Computed values

Compound & Case & Functional & Remark & Fermi contact term of the ¹H hyperfine interaction [MHz] & ¹H A-tensor principal value (smallest by absolute value) [MHz] & Middle eigenvalue of the ¹H hyperfine matrix (ordered by magnitude) [MHz] & Largest-magnitude eigenvalue of the ¹H hyperfine matrix [MHz] \\
\hline
amorphous ternary oxide containing gallium and zinc in a mole ratio of 1 to 5 & H atom (neighbours Zn at 1.71 Å (which has 4 O), Zn at 1.75 Å (3 O); nearest O at 2.42 and 2.52 Å) at interstitial H (charge 0; as H on metal; nearest metals Zn at 1.7 Å, Zn at 1.7 Å, Zn at 2.4 Å, Ga at 3.0 Å and Ga at 3.3 Å) & r²SCAN & a learned potential made the glass; this form is never the stable one in HSE06 & 567 & 565 & 566 & 570 \\
low-density non-crystalline InGaZnO$_{4}$ (mass density 4.75 g/cm³) & H atom (neighbours Ga at 1.82 Å (which has 3 O); nearest O at 2.50 and 2.68 Å; H at 0.884 Å) at an O vacancy holding two H (charge +1; as H2; the missing O was bonded to 2 In, 1 Ga and 1 Zn; nearest metals Zn at 2.2 Å, Ga at 2.3 Å, In at 2.6 Å, In at 2.6 Å and Ga at 3.2 Å) & HSE06 on r2SCAN geometries & not checked against measurements; a learned potential made the glass; this form is never the stable one in HSE06 & 60 & 39.0 & 40.0 & 103 \\